Computed values

FrKBrCl (space group P2/m); HSE06; formation energy -1.94 eV/atom
CsPSn (space group R3m); LDA; hole mass (harmonic mean over directions) 0.293 m_e
γ-BrH4N; SCAN+rVV10; calculated band gap 4.93 eV
OSc6Se3Te2 (space group C2/m); r2SCAN+D3(BJ); density of states within about 0.4 eV of the Fermi level 0.518 states/eV per atom; energy of mixing from Sc2SeTe and Sc2SeO in the R-3m structure 90.95 meV/atom
Cl8HfTh (space group I-4m2), +1.5% biaxial strain in the (110) plane, other dimensions held; PBEsol (remark: without LO-TO splitting); highest zone-center phonon frequency 333 cm-1
As2BiNa3Sr3Zn3 (space group Imm2); r²SCAN; formation energy -0.53 eV/atom
Ta5Pt (space group Cmmm); EAM (force field); highest zone-centre vibration of the computed cell 164.5 cm⁻¹
AgBi2PO6 (space group P2/m); PBEsol+D3(BJ) (remark: doubtful: the gap is so narrow that the bands may be inverted); mean electron effective mass 1.74 m_e
lithia (Li2O) (space group P42/mnm); PBEsol; lowest optical phonon at the zone centre (negative if imaginary) 148.8 cm⁻¹; mean lattice thermal conductivity at 300 K 18.35 W/(m K); lattice thermal conductivity across the c axis at 300 K 14.87 W/(m K); lattice thermal conductivity along the c axis at 300 K 25.30 W/(m K); mean lattice thermal conductivity at 300 K with a single isotope of each element 18.90 W/(m K)
AsCsRb2 (space group Fm-3m); SCAN+rVV10; formation energy -0.40 eV/atom
WZr4 (space group P-1); r²SCAN; volume 21.6 Å³/atom
ZrNbAl4 (space group F-43m); r²SCAN; formation energy -0.48 eV/atom